DFT results

Calculations on CaIrO$_3$ in P6$_3$22 with DFT-HSE06 yield a D(E) averaged from about 0.2 eV below to about 0.2 eV above E$_F$ of 0.382 states/eV per atom. Calculations on Cr$_5$Al$_2$CN$_2$ in R$\bar{3}$m with DFT-r2SCAN (remark: not the ground state) yield a D(E) averaged from about 0.2 eV below to about 0.2 eV above E$_F$ of 0.366 states/eV per atom, a spin polarization around the Fermi energy of -19.14 % and a largest single-site spin moment (m$_{max}$) of 2.530 μ_B. Calculations on Ti$_3$S$_4$Te$_2$ in P3m1 with r²SCAN+D3(BJ) yield a D(E) averaged from about 0.2 eV below to about 0.2 eV above E$_F$ of 0.351 states/eV per atom. With r²SCAN+rVV10, we obtain for Co$_2$CuAl$_4$ in C2/m a D(E) averaged from about 0.2 eV below to about 0.2 eV above E$_F$ of 0.498 states/eV per atom, a spin polarization around the Fermi energy of -46.68 % and a largest single-site spin moment (m$_{max}$) of 1.250 μ_B. With HSEsol, we obtain for GdCu$_2$ in Imma a D(E) averaged from about 0.2 eV below to about 0.2 eV above E$_F$ of 0.523 states/eV per atom, a spin polarization around the Fermi energy of 4.20 % and a largest single-site spin moment (m$_{max}$) of 7.191 μ_B. With DFT-r2SCAN, we obtain for ZrNi2Si2 in I4/mmm (-1% biaxial strain in the (100) plane) a D(E) averaged from about 0.2 eV below to about 0.2 eV above E$_F$ of 0.527 states/eV per atom, an energy relative to the unstrained structure of 2.751 meV per atom and an average in-plane stress (σ$_{xx}$ + σ$_{yy}$)/2 (tensile > 0) of -3.358 GPa. Calculations on TiSe2 in R-3m (at 4 GPa) with HSE06+D3(BJ) yield a D(E) averaged from about 0.2 eV below to about 0.2 eV above E$_F$ of 0.130 states/eV per atom. Calculations on Pt$_3$Ag$_2$Cu$_2$ in C2/m with DFT-r2SCAN yield a D(E) averaged from about 0.2 eV below to about 0.2 eV above E$_F$ of 0.450 states/eV per atom, a G$_{VRH}$ of 46.27 GPa, an isotropic Young's modulus in the Voigt–Reuss–Hill (VRH) scheme of 127.8 GPa, an isotropic Poisson ratio (VRH) of 0.381, an isotropic aggregate V$_P$ of 4.018 km/s and a polycrystalline shear wave velocity of 1.763 km/s. With HISS, we obtain for Ru$_7$Co in Fm$\bar{3}$m a D(E) averaged from about 0.2 eV below to about 0.2 eV above E$_F$ of 0.745 states/eV per atom. With MS2, we obtain for NbSn$_2$S$_6$ in P$\bar{3}$1m (remark: doubtful: a missing or small moment may come from starting with too little spin, or none) a D(E) averaged from about 0.2 eV below to about 0.2 eV above E$_F$ of 0.253 states/eV per atom. With DFT (LDA), we obtain for AuZn$_5$ in Cmmm a D(E) averaged from about 0.2 eV below to about 0.2 eV above E$_F$ of 0.285 states/eV per atom. Calculations on Sc$_2$MnAgC in P4/mmm with DFT-HSE06 (remark: not the ground state) yield a D(E) averaged from about 0.2 eV below to about 0.2 eV above E$_F$ of 0.272 states/eV per atom, a spin polarization around the Fermi energy of 33.71 % and a largest single-site spin moment (m$_{max}$) of 3.243 μ_B. Calculations on Al5PAs4 in R-3m with MVS yield a D(E) averaged from about 0.2 eV below to about 0.2 eV above E$_F$ of 0.257 states/eV per atom. Calculations on Zr$_5$TaSi$_4$ in P4/m (+2.4% (001) biaxial strain, out-of-plane dimension fixed) with DFT-r2SCAN yield a D(E) averaged from about 0.2 eV below to about 0.2 eV above E$_F$ of 0.632 states/eV per atom, an energy relative to the unstrained structure of 23.19 meV per atom and an average in-plane stress (σ$_{xx}$ + σ$_{yy}$)/2 (tensile > 0) of 8.096 GPa. With r²SCAN+rVV10, we obtain for Co$_2$AlSn$_2$ in P$\bar{3}$m1 a D(E) averaged from about 0.2 eV below to about 0.2 eV above E$_F$ of 0.325 states/eV per atom. With SOGGA, we obtain for Pd$_5$Li in Cmmm (constrained to the Pd$_5$Cu lattice) a D(E) averaged from about 0.2 eV below to about 0.2 eV above E$_F$ of 1.184 states/eV per atom. With DFT-PBEsol, we obtain for YNi in P6$_3$/mmc a D(E) averaged from about 0.2 eV below to about 0.2 eV above E$_F$ of 0.586 states/eV per atom. With DFT-r2SCAN, we obtain for MgTaIr$_2$ in P4/mmm a D(E) averaged from about 0.2 eV below to about 0.2 eV above E$_F$ of 0.599 states/eV per atom and an average band velocity magnitude at E$_F$ of 4.682 10⁵ m/s. Calculations on Ag2CoSiTe4 in I-42m (+2.4% biaxial strain in the (001) plane) with vdW-DF-cx yield a D(E) averaged from about 0.2 eV below to about 0.2 eV above E$_F$ of 0.551 states/eV per atom, a spin polarization around the Fermi energy of -63.81 % and a largest single-site spin moment (m$_{max}$) of 2.185 μ_B. Calculations on Zr$_3$S$_2$Se$_2$Te$_2$ in P3m1 with r²SCAN+D3(BJ) yield a D(E) averaged from about 0.2 eV below to about 0.2 eV above E$_F$ of 0.180 states/eV per atom. Calculations on alpha-MoB2 in P6/mmm (+3% biaxial strain in the (11-20) plane) with r²SCAN-L yield a D(E) averaged from about 0.2 eV below to about 0.2 eV above E$_F$ of 0.573 states/eV per atom, an average band velocity magnitude at E$_F$ of 5.687 10⁵ m/s, an energy relative to the unstrained structure of 28.32 meV per atom and an average in-plane stress (σ$_{xx}$ + σ$_{yy}$)/2 (tensile > 0) of 16.72 GPa. With DFT-PBEsol, we obtain for V$_2$AlC MAX phase in P6$_3$/mmc a D(E) averaged from about 0.2 eV below to about 0.2 eV above E$_F$ of 0.553 states/eV per atom. With BEEF-vdW, we obtain for Pt$_5$Ni$_4$Co in P4/mmm a D(E) averaged from about 0.2 eV below to about 0.2 eV above E$_F$ of 1.296 states/eV per atom, a spin polarization around the Fermi energy of -52.50 % and a largest single-site spin moment (m$_{max}$) of 1.887 μ_B. With DFT-PBEsol, we obtain for V$_4$CuAgGa$_2$ in Pm a D(E) averaged from about 0.2 eV below to about 0.2 eV above E$_F$ of 0.658 states/eV per atom. With DFT-PBEsol, we obtain for LuFeSi in I4/mmm a D(E) averaged from about 0.2 eV below to about 0.2 eV above E$_F$ of 0.581 states/eV per atom, a spin polarization around the Fermi energy of -27.84 %, a G$_{VRH}$ of 68.32 GPa, an isotropic Young's modulus in the Voigt–Reuss–Hill (VRH) scheme of 170.2 GPa, a largest single-site spin moment (m$_{max}$) of 0.297 μ_B and a relative energy vs. the Pnma polymorph of 12.12 meV per atom. Calculations on PtGe$_2$SeTe$_2$ in Imm2 with DFT-PBEsol yield a D(E) averaged from about 0.2 eV below to about 0.2 eV above E$_F$ of 0.372 states/eV per atom. Calculations on BaSrIrMg in R3m (-2.4% biaxial strain in the (0001) plane) with DFT-r2SCAN yield a D(E) averaged from about 0.2 eV below to about 0.2 eV above E$_F$ of 0.762 states/eV per atom, an energy relative to the unstrained structure of 11.35 meV per atom and an average in-plane stress (σ$_{xx}$ + σ$_{yy}$)/2 (tensile > 0) of -2.033 GPa. Calculations on Ge$_6$Si$_3$C in R3m with DFT-r2SCAN yield a D(E) averaged from about 0.2 eV below to about 0.2 eV above E$_F$ of 0.052 states/eV per atom. Calculations on Zr3Se in Cmcm (+4.5% uniaxial strain along [010]) with DFT-HSE06 yield a D(E) averaged from about 0.2 eV below to about 0.2 eV above E$_F$ of 0.512 states/eV per atom, an energy relative to the unstrained structure of 20.84 meV per atom and a uniaxial stress (tension positive) of 6.680 GPa. With DFT-PBEsol, we obtain for MgHf$_5$ in P$\bar{6}$2m a D(E) averaged from about 0.2 eV below to about 0.2 eV above E$_F$ of 0.912 states/eV per atom. Calculations on NiAgPd$_2$In$_2$ in P3m1 (constrained to the NiAgCu$_2$In$_2$ lattice) with BLYP yield a D(E) averaged from about 0.2 eV below to about 0.2 eV above E$_F$ of 0.454 states/eV per atom. With DFT-HSE06, we obtain for YZrN$_2$ in P4/mmm a D(E) averaged from about 0.2 eV below to about 0.2 eV above E$_F$ of 0.174 states/eV per atom and an average band velocity magnitude at E$_F$ of 10.93 10⁵ m/s.